DFT results

| Compound | Space group | Case | measured | Functional | Result |
|---|---|---|---|---|---|
| PuNi3-type GdFe3 | R-3m | - | saturation moment per atom 0.4 μB (PuNi3 type) | PBE | net spin moment 0.30 μB/atom |
| beryllium polyphosphate | P61, No. 169 | - | - | HSE06 | calculated Eg^dir 8.26 eV |
| KEuTi2O6 | P4/mmm | - | - | r²SCAN | mass density 5.43 g cm⁻³; E_hull (compound itself excluded from the hull) 4 meV atom⁻¹; E_coh 6.09 eV/atom; D(EF) 0.35 per eV per atom |
| KV3O5 | P-1, No. 2 | - | - | r2SCAN+U | E_form -2.39 eV/atom |
| AuS2I | C2/m, No. 12 | - | - | r2SCAN+D4 | volume 25.5 Å³ per atom |
| NbMnBe | Imma, No. 74 | - | - | r²SCAN | E_form -0.13 eV/atom |
| Cs3Au3As2 | R-3m, No. 166 | - | - | r²SCAN | volume 33.9 Å³ per atom |
| ScPd2Pb | Fm-3m | - | - | PBE | mass density 10.28 g cm⁻³; E_hull (compound itself excluded from the hull) 16 meV atom⁻¹; E_coh 4.27 eV/atom; D(EF) 0.49 per eV per atom |
| LiMnRuCl6 | P312, No. 149 | - | - | r2SCAN+U+rVV10 | largest atomic magnetic moment 4.47 μ_B; saturation magnetic polarisation Js 0.00 T; energy of the lowest non-ferromagnetic order relative to the ferromagnetic state -11.7 meV per magnetic atom |
| EuPt3In | R-3m, No. 166 | - | - | PBE | mass density 14.01 g cm⁻³; E_hull (compound itself excluded from the hull) 84 meV atom⁻¹; E_coh 4.87 eV/atom; D(EF) 1.15 per eV per atom |
| KGe2Te2 | P-3m1, No. 164 | - | - | r2SCAN+rVV10 | net spin moment 0.00 μB/atom |
| Mn3NiN | P4/mmm | transition: Curie | - | PBE linear response | Weiss temperature from linear-response exchange parameters -657 K |